First-principles data

antiphase boundary on (1 1 0) with displacement vector 1/2[1 -1 0] in L12 Al3Lu by PBEsol + Landauer transport (remark: the same calculation in r2SCAN missed its lab check on pure metals' clean boundaries) -> RA 1.40 fΩ m², mean electron reflection probability 45.7 %, Landauer G/A 0.3266 ×10¹⁵ S/m²
adsorption structure of NH3 on bare, non-hydroxylated m-HfO2(-111), associative (non-dissociative) adsorption at 0.76 nm⁻² by RPA@PBEsol//r2SCAN+rVV10 (remark: not checked against measurements) -> electronic adsorption energy ΔE_ads, exothermic negative -1.33 eV
Al(CH3)2Cl* + TaCl5* -> Al(CH3)2Cl2* + TaCl4* on Al-terminated Al3Ta (110) by harmonic transition-state theory on rev-vdW-DF2 (remark: this method missed its lab check on barriers; the program warned about an electronic state; further bonds break past the saddle) -> log₁₀(k_−1/s⁻¹), reverse step, per site with θ = 1 for each reacting adsorbate, T = 300 °C 1.1
4-layer MoS2 with AbA CaC BcB CbC stacking, stacking sequence read from the bottom up, capital letters denote anions by optB86b-vdW (remark: not checked against measurements) -> absolute VBM position (referenced to the vacuum above) -5.478 eV, E_CBM − E_vac (top side) -4.482 eV